| Crystal | Space group | Case | Method | Remark | Result |
|---|---|---|---|---|---|
| BiAlSe3 | R3m | - | HSE06+D3 | - | lattice constant a 3.858 Å; lattice constant c 28.96 Å; density 6.312 g/cm³; mean distance to the nearest neighbour 2.662 Å |
| As2BaGeO8 | C2/m | -0.5% biaxial strain in the (001) plane | HSE06 | - | lowest optical phonon at the zone centre (negative if imaginary) 56.72 cm⁻¹ |
| D022 Pd3V | I4/mmm | -1% biaxial strain in the (001) plane | PBEsol | without LO-TO splitting | highest zone-center phonon 234 cm⁻¹ |
| GeSn2 | P3m1 | +4.5% uniaxial strain along [0001] | GFN1-xTB (tight binding) | - | energy relative to the unstrained cell 11.11 meV/atom; uniaxial stress, positive in tension 2.866 GPa |
| CMgN2 | R-3m | +3% uniaxial strain along [0001], other dimensions held | HSE06+BSE | - | binding energy of the lowest direct exciton 1.759 eV; energy of the lowest bright exciton 5.320 eV; refractive index at 589 nm with excitons 1.922 |
| antiperovskite Co4N | - | +2% uniaxial strain along [111] | PBEsol | - | magnetic moment 1.2 μB per atom |
| ordered BeGe0.5Si0.5P2 | I-4 | - | LDA | doubtful: it includes the strain energy of another functional's geometry | formation energy -0.3 eV per atom |
| Ca2PdAgP2 | P-6m2 | on the lattice of Ca2PdCuP2 | r2SCAN | - | resistivity from phonons at 300 K (in the basal plane) 9.573 μΩ cm; electron-phonon coupling constant λ 0.241; electrons' mean free path at 300 K 20.50 nm |
| N2TeZr2 | P63/mmc | +2% biaxial strain in the (0001) plane, other dimensions held | r2SCAN+rVV10 | - | density of states within about 0.2 eV of the Fermi level 0.085 states/eV per atom; energy relative to the unstrained cell 14.11 meV/atom; mean in-plane stress, positive in tension 6.433 GPa |
| Hg3Se4Te2Zn3 | Cm | at 0.5 GPa | PET-OMat-S+D3(BJ) (machine-learned potential) | without LO-TO splitting | highest zone-center phonon 211 cm⁻¹ |
| GaLaPd2 | R-3m | - | r2SCAN | - | volume 21 Å³ per atom |
| LiAlC2O6 | R-3 | - | mBJ | doubtful | hole mass (harmonic mean over directions) 4.096 m_e |